Simulation summary

Task: estimate the MACE-MPA-0+D3(BJ) (machine-learned potential) result for Sc1 Se3 Si1 (No. 148).
Answer: elastic stiffness constant C44 15.80 GPa and Poisson's ratio (Voigt–Reuss–Hill average) 0.220

Task: estimate the PBEsol result for a neutral vacancy on the Ge sublattice (site 2 of 7) in C3 Ge7 Si4 (No. 160) (42-atom supercell, referenced to the pure elements).
Answer: formation energy 0.73 eV